Computed values

We ran DFT-r2SCAN on an O atom (bonded to 3 In and 1 Zn; to 2 In and 1 Zn without the defect; 3.54 Å from the defect) at an O vacancy (charge +2; the missing O was bonded to 4 In; nearest metals In at 2.1 Å, In at 2.4 Å, In at 2.5 Å, In at 2.6 Å and Zn at 3.7 Å) in a-InGaZnO (In:Ga:Zn = 5:1:3) (remark: such values missed their lab check; a learned potential made the glass) and found that its nuclear quadrupole coupling constant C_Q of ¹⁷O is 2.61 MHz and its ηQ is 0.69.
When W(CO)₆ adsorbed at the a-Si₃N₄ surface with 4.3 nm⁻² NH₂ and 4.3 nm⁻² NH (coverage 0.86 per nm², reacted: 1 of its C on 1 N, 1 of its O on 1 Si, inserted into a surface bond, and in the surface 1 Si-N bond opened) is calculated with RPBE-D3//r²SCAN+rVV10 (remark: not checked against measurements; one small patch, and a learned potential made the glass; the surface is metastable, as it has a lower form; other products may be lower), the reactive adsorption energy relative to the gas-phase molecule (negative = exothermic) is -0.90 eV.
We ran DFT-r2SCAN on Cᵢ migration in Cu (path: the lowest for long-range travel) and found that its migration energy barrier is 1.14 eV.
When InP in F4̄3m ((110) equi-biaxial tensile straining with free Poisson relaxation perpendicular to the plane) is calculated with DFT-r2SCAN, the strain along the plane normal under 0.8% biaxial strain is -0.5 %, the strain along the plane normal under 2% biaxial strain is -1.3 %, the strain along the plane normal under 4% biaxial strain is -2.3 %, the strain along the plane normal under 6% biaxial strain is -3.1 %, the strain along the plane normal under 8% biaxial strain is -3.8 % and the strain along the plane normal under 10% biaxial strain is -4.3 %.
When one Ne atom in vitreous Si₂N₂O (TS geometry, bottleneck site of one supercell, within a ring formed by 5 Si, 4 N and 1 O atoms, centred 1.61 Å from the closest atom of the undistorted network, shortest contact Ne···O = 2.12 Å) is calculated with r²SCAN+rVV10 (remark: a learned potential made the glass), the highest harmonic frequency of the guest (host atoms fixed) is 510 1/cm and the rigid-host harmonic frequency ω of guest mode 2 (in descending order of frequency) is 300 1/cm.
When the etch step (*Si)(*SiH)2SiH + HF(g) → (*SiH)2SiHF + *SiH (HF breaking the Si-Si back bond) on H-terminated Si(110) (one H per surface Si atom) (simulation box with 1.25 nm² in-plane area) is calculated with r²SCAN+rVV10, the equilibrium length of the product's new Si-F bond is 1.62 Å and the equilibrium length of the product's new Si-H bond is 1.49 Å.
When the Be + Os system (two neutral atoms in free space) (spin-polarized (unrestricted), lowest state found) is calculated with scalar-relativistic MP2 (remark: unlike r2SCAN's), the net number of unpaired electrons at 1 Å is 0.00.
We ran HSE06 on r²SCAN geometries on an O atom (bonded to 4 Ga; 3.08 Å from the defect) at an O vacancy holding one H (charge +1; as H on metal; the missing O was bonded to 3 Ga; nearest metals Ga at 1.7 Å, Ga at 2.0 Å, Ga at 2.0 Å, Ga at 2.9 Å and Ga at 3.1 Å) in amorphous Ga2O3 (remark: such values missed their lab check; a learned potential made the glass; the sign means little, as η is near 1) and found that its nuclear quadrupole coupling constant C_Q of ¹⁷O is 2.38 MHz.
We ran DFT-HSE06 on a-InGaZnO₄ with interstitial H (mean value over samples) (remark: a learned potential made the glass; not checked against measurements; the RPA puts such levels lower in energy) and found that its thermodynamic transition level (+1/-1) below EC (most favorable site per charge state, only hydride configurations at q = -1) is -0.85 eV.
When the (100) surface plane of HfN in Fm3̄m (slab thickness 15.8 Å, 1×1 surface unit cell, geometry optimized, interplanar distance at the cut 2.26 Å, mixed Hf/N termination on both faces) is calculated with DFT-r2SCAN, the workfunction is 2.10 eV. In the lab, HfN (Fm-3m) shows a work function of 3.7 eV.
We ran RPBE + transition-state theory with r²SCAN vibrations on Ni(ads) on the CsCl-type NiAl(110) surface (Al/Ni termination) (non-reconstructed surface) (remark: the same calculation in r2SCAN missed its lab check on pure metals' adatoms) and found that its decimal logarithm of the defect diffusivity in cm²/s for surface migration along [001] at 300 °C is -5.9, its log10 of the mass-transfer surface diffusivity δs·Ds in cm^3/s along [001] at 100 °C, stoichiometric composition is -32.8, its log10 of the mass-transfer surface diffusivity δs·Ds in cm^3/s along [001] at 300 °C, stoichiometric composition is -24.9 and its log10 of the mass-transfer surface diffusivity δs·Ds in cm^3/s along [001] at 400 °C, stoichiometric composition is -22.8.
We ran LAK on r²SCAN geometries on Ga-doped Si₃Ge (P-4m2, 3.12% of Ge sites substituted, 3.8×10²⁰ cm⁻³) (ordered alloy, periodic dopants in charge state q = 0, undoped lattice parameters from r2SCAN, w/o SOC) (remark: not checked against measurements) and found that its number of free holes contributed by each dopant atom is 1.
We ran RPBE on r²SCAN+rVV10 geometries on a wurtzite-type AlN(0001) capacitor with O-terminated IrO₂(101) electrodes at zero bias (film thickness 8 cation planes, misfit strain taken up by rutile IrO₂, no domain walls) (remark: not checked against measurements; an electrode reconstructed; an interface reacted) and found that its out-of-plane internal field E_int in the film (positive if parallel to the polarization) is -2.0 MV/cm.
When wurtzite GaN doped with 25% Er on the cation sites (zero external stress, single Ga₃₆Er₁₂N₄₈ SQS cell, lowest-lying free (unconstrained) switching path found, 48-f.u. cell) is calculated with DFT-PBEsol (remark: not checked against measurements), the energy barrier for polarization reversal is 89.2 meV per formula unit.
When the dissociation of adsorbed BF₂ into adsorbed BF and F on Ru(0001) is calculated with r²SCAN+rVV10//rev-vdW-DF2 (remark: the same calculation in rev-vdW-DF2 missed its lab check), the energy barrier for the surface reaction from the adsorbed initial state is 0.74 eV.
We ran ωB97X-D3(BJ) on gaseous SnH2(SiH3) (name: dihydrido(silyl)tin) and found that its Hirshfeld charge on Sn is 0.19 e, its Hirshfeld charge per terminal H on the central Sn atom is -0.09 e, its Hirshfeld group charge q(silyl) is -0.02 e, its Sn Hirshfeld spin population is 0.79, its Hirshfeld spin population of each monatomic H ligand on the central Sn is 0.04 and its Hirshfeld spin on the silyl ligand is 0.12.